* non-defective Si-O bond near the SiO2-on-GaN interface (polar faces), 1.4 Å into the amorphous SiO2 from interface 2, the N face, (000-1), of GaN against SiO2, total charge 0, reaction: Si-O + H2 → Si-H + H-O: HISS (remark: one path at one site in one model; the bonds that change differ from those named; may include a change elsewhere in the stack; not checked against measurements) initial-state energy, EIS, with the lone neutral site and H2 in the gas phase as the energy zero 0.02 eV, ETS relative to neutral site + H2(g) 3.26 eV, EFS − E(site⁰) − E(H2, gas) 1.64 eV
* the transition state for diffusion of O into the Al-terminated NiAl(100) surface, the most weakly bound atom of an adsorbed layer of 10.6 O atoms/nm² (7 per cell), with the others left on the surface, between its most stable site up to 2.15 Å deep and that 2.15 to 4.3 Å deep: rev-vdW-DF2 (remark: the layer reconstructs the surface, and other reconstructions may be lower; a whole plane shifted sideways, so it may depend on the slab's size; rough, as the saddle is mainly a motion of other atoms; the saddle leads to a state with a displaced host atom) lower transverse-mode frequency of oxygen in the rigid-lattice approximation 315 cm-1, frozen-host vibration frequency of the oxygen atom for the harder of its two modes transverse to the path 346 cm-1
* a-In-Zn-O (cation ratio In:Zn = 5:1), O atom (bonded to 3 In and 1 Zn; 3.01 Å from the defect) at an O vacancy (charge +2; the missing O was bonded to 2 In and 1 Zn; nearest metals Zn at 2.3 Å, In at 2.5 Å, In at 2.9 Å, Zn at 3.2 Å and In at 3.2 Å): HSE06 on r2SCAN geometries (remark: such values missed their lab check; a learned potential made the glass) nuclear quadrupole coupling constant C_Q of ¹⁷O 1.68 MHz
* cubic ordered AlSb0.75As0.25 [P-43m, no. 215], point defect Mn_Al, ordered alloy: DFT-HSE06 (remark: not converged with the cell's size; this method missed its lab check on levels) no-phonon line energy for electron trapping by the defect in charge state 0 1.27 eV, E_rel (e⁻ capture at q = 0) 0.15 eV, ⟨ħω⟩ (e⁻ capture, initial q = 0) 28 meV, lower bound on the Huang–Rhys factor S for electron capture in charge state 0 5.3, classical barrier for electron capture by multiphonon emission at a center of charge 0 2.06 eV, peak photon energy emitted if electron capture by the 0 charge state is radiative 1.12 eV
* HF-modified a-HfO2 (0.8 HF per nm² added to the bare surface), recoil ejection of F from the surface, F recoil perpendicular to and away from the surface, site 0.21 Å below the outermost atom, 1 F–Hf surface bond, cell area 1.19 nm², 0 K: r2SCAN molecular dynamics (remark: not checked against measurements; a learned potential made the glass) estimated outward translational energy of the desorbed F atom after a recoil of 8.377 eV 0.54 eV, estimated outward translational energy of the desorbed F atom after a recoil of 10.4 eV 2.56 eV
* sphalerite-type GaN with Ca and Nb occupying 33.3% and 16.7% of the cation sublattice, respectively, cell and ions relaxed to zero stress, single Ga24Ca16Nb8N48 SQS cell: DFT (LDA) (remark: not checked against measurements) total energy relative to the wurtzite structure 52.6 meV per formula unit
* Pca2₁ HfO2 with 6.25% Ce on the cation sites, εxx = εyy = +1% referred to the polar phase's (001) plane, this phase's own lowest-energy orientation, one SQS realization, Hf30Ce2O64: DFT (LDA) (remark: not checked against measurements) energy relative to the polar o-phase (Pca2_1) film -4.3 meV per formula unit
* loss of one H atom from adsorbed CH3N(CH3)CH2CH2 to the surface, forming CH3N(CH3)CHCH2* and H*, on Al-terminated Ni2Al3(10-11): RPBE//rev-vdW-DF2 (remark: the barrier may be too low, as DFT didn't follow the whole path) transition-state energy relative to the adsorbed reactant 1.08 eV